Simulation summary

Q: What does r2SCAN+SOC give for L12 Rh₃V?
A: The DOS within ~0.4 eV of EF is 0.672 states/eV per atom.

Q: What does HSE12 give for monoclinic Ti₄Zr (C2/m)?
A: The DOS within ~0.4 eV of EF is 0.859 states/eV per atom.

Task: estimate the r²SCAN result for HfZr3CN2 (C2).
Answer: DOS within ~0.4 eV of EF 0.487 states/eV per atom

Q: What does rev-vdW-DF2 give for Ta at the Nb position (site 1 of 2) in monoclinic MoNb₂S₈W (Pm) (1 in every 4 substituted)?
A: The DOS within ~0.4 eV of EF is 0.496 states/eV per atom.